When CHF3 on chlorinated rutile TiO2(110) (2.6 terminal Cl and 2.6 bridging Cl per nm²) (not dissociated, surface concentration 0.87E14 cm-2) is calculated with ωB97M-V//r²SCAN+rVV10 (remark: not checked against measurements; depends on the slab's thickness), the electronic adsorption energy ΔE_ads, exothermic negative is -0.69 eV. When the O-transfer step from adsorbed MoOBr4 to the Mo(321) surface, MoOBr4* → MoBr4* + O* is calculated with RPBE//rev-vdW-DF2 (remark: only an estimate, as no saddle converged; further bonds break past the saddle), the ETS − EIS, with the adsorbed reactant as initial state is 0.13 eV and the ETS relative to the gas-phase reactant is -4.32 eV. We ran LDA on r²SCAN+rVV10 geometries on a freestanding HfO2 membrane with (010) faces and 6 cation layers, derived from the monoclinic P21/c polymorph (H2O coverage of 3 per 26 Å² on each side) (remark: not checked against measurements; some molecules are loosely bound and turn easily; sensitive to the arrangement of H) and found that its absolute vacuum-level difference between the two surfaces is 0.02 eV. When the band of the O-H stretch of OH bonded to Si (one mode per cell) at the reacting site before the step O-H* + SiMe3(NMe2) → O-SiMe3* + HNMe2 on dried amorphous SiO2, with strained, exposed Si and 1.4 free OH per nm² (1.5 nm² cell) is calculated with DFT (PBEsol) (remark: one small patch, and a learned potential made the glass), the mean length of the bonds involved in the stretch is 0.970 Å.